formula & symmetry & lab value & theory & result \\
\hline
Al$_2$Ni$_2$RhCu & Amm2, No. 38 & - & DFT-r2SCAN & density of states within about 0.2 eV of the Fermi level 0.459 states/eV per atom \\
delta-Ni2Al3 & P-3m1 & Young's modulus = 224 GPa & DFT-r2SCAN & density of states within about 0.2 eV of the Fermi level 0.234 states/eV per atom; shear modulus (Hill average) 99.16 GPa; Young's modulus (Hill average) 242.4 GPa; elastic constant C11 268.7 GPa; elastic constant C12 86.64 GPa; elastic constant C13 72.20 GPa \\
Zr2NiAu3 & P4mm & - & mBEEF & density of states within about 0.2 eV of the Fermi level 0.332 states/eV per atom \\
ZnPt$_2$Fe & P4/mmm, No. 123 & - & DFT-PBEsol & density of states within about 0.2 eV of the Fermi level 0.475 states/eV per atom; mean Fermi velocity 5.596 10⁵ m/s; spin polarisation near the Fermi level -38.54 %; largest spin moment on one atom 2.960 μB; orbital moment of the most magnetic element 0.066 μB \\